## MnTe2S6 [C2/m], neutral S vacancy defect (VS) (next to 1 Mn), 27-atom supercell, elemental reference states
BEEF-vdW results
remark: doubtful: it includes the strain energy of another functional's geometry
energy of formation: 0.7 eV

## Zr2ZnIn, (100)-oriented film, ~11 Å slab cut parallel to {110} of the tetragonal parent structure, with Ga occupying the outermost In sites
GGA-PBEsol results
work function φ: 3.8 eV

## ordered Mg0.2Hg0.4Zn0.4Te [R3m]
GGA-PBEsol results
remark: without LO-TO splitting
ω_max(Γ): 271 cm⁻¹

## Mg5ZnGa6 (001) surface [Immm], film 12.7 angstroms in thickness
GGA-PBEsol results
specific surface energy: 0.7 J/m2

## ordered Ba0.5Sr1.5Zn (110) surface [C2/m], film 12.8 angstroms in thickness
HSE results
remark: doubtful: it includes the strain energy of another functional's geometry
specific surface energy: 0.5 J/m2

## La2PdCuGe2 [P-6m2], (11-20) surface, 8.6 Å film
r2SCAN+SOC results
work function φ: 3.8 eV

## AuCuIn2Te4 [I-42m], Tl on the In site (TlIn), 1/8 substitution
r²SCAN results
cell parameter a: 6.409 Å
c: 12.48 Å
relative variation of the volume per atom: 0.547 %

## Ta4Mo3 (0001) surface [R-3m], film 6.5 angstroms in thickness
r²SCAN results
remark: doubtful
average DOS within approximately ±0.2 eV of the Fermi level: 1.242 states/eV per atom

## AuCuIn (100) surface [I4mm], film 8.5 angstroms in thickness
MS-B86bl results
remark: doubtful: it includes the strain energy of another functional's geometry
specific surface energy: 0.9 J/m2

## Rh8Pt [I4/mmm]
r2SCAN+SOC results
average DOS within approximately ±0.2 eV of the Fermi level: 1.347 states/eV per atom

## lithium metagallate (LiGaO2) [I-42d], (110) surface, film 4.7 angstroms in thickness
HSE results
IP: 6.9 eV

## tantalum diboride (TaB2) [P-3m1], Ni on the Ta site (NiTa), 1/18 substitution
r²SCAN results
average DOS within approximately ±0.4 eV of the Fermi level: 0.261 states/eV per atom